Formula, Symmetry, Method, Atomic volume [Å^3/atom]
Ti2Ge, I4/mmm, DFT (r2SCAN), 15.9
ordered In0.8Ga0.2Sb, I-4, r2SCAN+D3(BJ), 33.3